First-principles data

Calculations on a 2D form of Hf<sub>4</sub>SeS<sub>3</sub>Te<sub>4</sub> with PBE (remark: doubtful: the cell and its end members may not have kept one structure) yield an energy of mixing from HfSeTe and HfSTe as such sheets of -0.908 meV/atom.